Computed values

Task: estimate the HSE result for a nearest-neighbor V(P)–N(P) pair in cubic GaP (remark: N_P–v_P can rearrange into a lower defect; v_P can rearrange into a lower defect).
Answer: complex binding energy (positive if bound) for p-type limit, EF = Ev 0.17 eV, complex binding energy (positive if bound) for EF = Ev + Eg/2 0.14 eV and complex binding energy (positive if bound) for neutral pair from neutral constituents 0.24 eV

Q: What does r2SCAN+rVV10 give for PdBi2 (space group I4/mmm)?
A: The Pd–Bi nearest-neighbor distance is 2.96 Å.

Task: estimate the r²SCAN result for the (110) surface of Ta3W (space group Cmmm) (ending in 2 Ta over TaW and, on the other side, ending in TaW over 2 Ta).
Answer: mean surface energy γ 3.15 J m-2 and average of the principal surface stresses (mean of both faces, tension positive) 2.8 N/m

Q: What does r2SCAN with HSE06 band edges give for Sn(Ga) in tetragonal intermetallic FeGa3 (space group P42/mnm, tetragonal) (8j site at (0.34, 0.34, 0.26), most favorable growth conditions for the defect)?
A: The formation energy (charge +1, Fermi level at VBM) is -0.05 eV, the formation energy (charge 0, Fermi level at VBM) is 0.61 eV and the formation energy (charge -1, Fermi level at VBM) is 1.95 eV.